DFT results

- Ag4HgGe2S7 (space group Cc), Mg at the Ag position (site 2 of 4), 1 of 8 replaced: DFT-LDA calculated maximum bandgap in the neighbourhood of the Fermi energy 0.396 eV, calculated HOMO-LUMO gap 0.000 eV
- HfCuSi2, (100) film, about 7 Å thick: GGA-PBEsol workfunction 4.45 eV
- CaNi2O5 (space group Pmmn), (100) surface, 8.9 Å film: r²SCAN+rVV10 maximum local spin moment 0.791 Bohr magnetons
- Ti2Mo4Si5 (space group C2/c): DFT-LDA density of states within about 0.4 eV of the Fermi energy 0.642 states/eV per atom
- Sc3Ag3InSe8 (space group R-3m), neutral In-on-Sc antisite, 30-atom cell: DFT-LDA density of states within about 0.4 eV of the Fermi energy 0.433 states/eV per atom
- Ta6Nb6PdPt3 (space group R3): MACE-MPA-0 (machine-learned potential) mean atomic volume 17.3 Å³/atom
- Ta4Rh5In(110) surface (space group P4/mmm), 6.1 Å thick layer: r²SCAN mean NN distance 2.642 Å, height difference between the highest and lowest nuclei in the film 5.081 Å, shortest nearest-neighbor distance 2.531 Å
- LiSrBi(100) surface (space group P4/nmm), 9.6 Å thick layer: MVS calculated band gap E_g 1.30 eV
- AuHgS(001) surface (space group C2/m), 6.5 Å thick layer: PET-OMAD-S (machine-learned potential) surface formation energy 0.56 J m-2
- Sr2MgGa3Al4 (space group C222), Si at the Ga position (5-fold site), 1 of 9 replaced: PET-OMAD-S (machine-learned potential) substitution energy E_sub 0.16 eV
- Rb2VAs2 (space group Ibam), Nb at the vanadium position, 1 of 6 replaced: PBEsol+DMFT max. long-lived d moment (PM state) 1.802 Bohr magnetons, largest instantaneous d-shell magnetic moment 2.389 Bohr magnetons
- Co3IrPt4Si4 (space group I-42m): r²SCAN ρ 13.24 g/cm3, mean NN distance 2.301 Å, a-axis lattice constant 5.155 Å, cell parameter along the c axis 11.91 Å, average bond length from Co to its 12 closest atoms 2.570 Å, average bond length from Ir to its 12 closest atoms 2.615 Å
- Hf2CuSi4(001) surface (space group Cmcm), 3.6 Å thick layer: BEEF-vdW (remark: doubtful: it includes the strain energy of another functional's geometry) surface formation energy 1.79 J m-2
- ordered Cs0.5Rb1.5NiBi2 (space group Amm2): GGA-PBEsol Cs2NiBi2–Rb2NiBi2 mixing energy (Cmcm endmembers as reference) -4.302 meV/atom
- PdAuCuSn2 (space group P3m1), (11-20) surface, 8.8 Å film: r²SCAN surface formation energy 0.73 J m-2
- ordered KHgAs0.5Sb0.5(11-20) surface (space group P3m1), 9.3 Å thick layer: PBEsol+D3(BJ) calculated minimum direct energy gap 0.821 eV
- Cs2ScCl5 (space group P4/mmm), Zr at the Sc position, 1 of 4 replaced: GGA-PBEsol total magnetic moment per cell 0.999 Bohr magnetons, maximum local spin moment 0.501 Bohr magnetons
- BaMgBiH (space group P4/nmm): EV93 (remark: doubtful) electron effective mass m* 0.40 m_e
- Sr3Ir2Ga4(010) surface (space group C2/m), 4.5 Å thick layer: PET-OMat-S (machine-learned potential) surface formation energy 0.68 J m-2
- Ca5Zn4Ge (space group P4/mmm), (110) surface, 7.6 Å film: HSEsol density of states within about 0.2 eV of the Fermi energy 0.570 states/eV per atom
- Zn2GeSi2O8 (space group P-1), neutral missing O atom (site 2 of 4), 26-atom supercell, elemental reference states: SevenNet-0 (machine-learned potential) formation energy 4.63 eV
- LaScNi4 (space group F-43m), Ta at the Sc position, 1 of 4 replaced: HSE substitution energy E_sub 2.55 eV
- Cu7Al3(100) surface (space group C2/m), 6.4 Å thick layer: r²SCAN workfunction 4.47 eV
- Y3PdAl3Si2(10-10) surface (space group P-62m), 11.8 Å thick layer: DFT-LDA density of states within about 0.2 eV of the Fermi energy 0.325 states/eV per atom
- ZrPt2Se5Te (space group Cm), 2D slab, number of layers: 3: TASK (remark: doubtful) valence band maximum below the vacuum level 4.85 eV
- ZrTaN3(100) surface (space group Pnma), 11.4 Å thick layer: EV93 valence band maximum below the vacuum level 4.89 eV
- high tridymite (SiO2): HSE06+BSE binding energy of the lowest zero-momentum exciton 1.479 eV, BSE refractive index at 589 nm 1.461 [experiment: refractive index 1.47 (tridymite, high-temperature form); SiO2 (α-quartz, P3121): exciton binding energy 0.6 eV (single crystal, approximate, absorption edge minus first exciton peak)]
- ordered Ta0.5Nb0.5NiAl2(010) surface (space group Cm), 9.4 Å thick layer: PET-OMat-S (machine-learned potential) surface formation energy 1.74 J m-2
- Pt4Cu2Al9 (space group P3m1), In at the Al position (site 6 of 9), 1 of 27 replaced: PET-OMat-S (machine-learned potential) substitution energy E_sub 0.83 eV
- Bi6TeO12 (space group R-3): optB86b-vdW (remark: doubtful: it includes the strain energy of another functional's geometry) ΔH_f -1.36 eV per atom
- Fe4CoNiSn6 (space group Immm): GGA-PBEsol Fe2CoSn3–Fe2NiSn3 mixing energy (Cmmm endmembers as reference) -3.281 meV/atom, ν_H 0.276, polycrystalline longitudinal sound velocity 5.137 km/s, transverse elastic wave velocity in the polycrystal 2.856 km/s, θ_D^el 369.7 K
- Pd4Al (space group P2_13): DFT-LDA density of states within about 0.4 eV of the Fermi energy 0.679 states/eV per atom